{"compound": "intact Si-O bond near the SiO2/Si interface on the (001) face", "system": "0.7 Å into the amorphous SiO2 from interface 1, total charge 0, reaction: among the atoms of Si-O + HF, a step that breaks F-H and forms Si-F and O-H", "method": "r2SCAN", "remark": "one path at one site in one model; not checked against measurements", "final-state energy relative to the isolated neutral site and gas-phase HF [eV]": 0.50}